Computed values

- Mg3PdZn (C2/m): r2SCAN near-Fermi-level density of states (DOS, window half-width ≈ 0.2 eV) 0.275 states/eV per atom
- Ta4In (100) (#12), slab thickness = 20.3 Å: PBEsol near-Fermi-level density of states (DOS, window half-width ≈ 0.2 eV) 1.031 states/eV per atom
- ZrTiNbN3 (110) (#107), slab thickness = 8.8 Å: r2SCAN near-Fermi-level density of states (DOS, window half-width ≈ 0.2 eV) 0.376 states/eV per atom
- MgHfPtPd (110) (#216), slab thickness = 4.6 Å: r2SCAN near-Fermi-level density of states (DOS, window half-width ≈ 0.2 eV) 0.613 states/eV per atom